Simulation summary

C18H10Cl2O2Se2 (P-1), under 2 GPa
functional: DD-RSH-CAM
computed smallest valence-to-conduction band gap at the same k-point: 2.426 eV

MgPb2Sn2Te5 (R3m)
functional: r2SCAN
volume: 32.2 Å³ per atom

MoPd9Au2 intermetallic (I4/mmm)
functional: PBEsol
D(E) averaged from about 0.4 eV below to about 0.4 eV above EF: 1.011 states/eV per atom

C2H6Br5SeTa (Cmc21)
functional: RS-DDH
computed Eg: 3.81 eV

PbGe5 (lead germanide) (P21/m)
functional: r2SCAN
D(E) averaged from about 0.4 eV below to about 0.4 eV above EF: 0.079 states/eV per atom

ZrMnIr intermetallic (Imma), under biaxial strain of -0.75% in the (001) plane
functional: PBEsol
lattice parameter a: 4.827 Å
lattice constant b: 5.266 Å
unit-cell parameter c: 7.233 Å
theoretical density: 12.23 g/cm3
average nearest-neighbor distance: 2.614 Å
minimum distance from Ir to its nearest neighbors: 2.541 Å

NbCo2Si (Fm-3m)
functional: HSE06
D(E) averaged from about 0.2 eV below to about 0.2 eV above EF: 0.220 states/eV per atom
degree of spin polarisation around EF: 86.33 %
max. atomic spin moment ms: 1.536 Bohr magnetons

CuV2O6 (copper vanadium oxide) (P-1)
functional: PET-OMat-S (machine-learned potential)
volume: 13.7 Å³ per atom